Formula; Symmetry; Case; Theory; Remark; Minimum carrier injection barrier from GaAs at the lowest-energy surface in HSE06 [eV]
SrNi4O8; R-3m, #166; (0001) surface plane; band alignment (HSE06, as a correction to r²SCAN+U); about 1.3 eV more on a face of like energy; -2.06
CaNiTeO6; P312, #149; (0001) surface plane, against: GaAs; band alignment (HSE06, as a correction to r²SCAN+U); a learned potential puts a cut that couldn't be used 0.20 J/m² lower; 0.61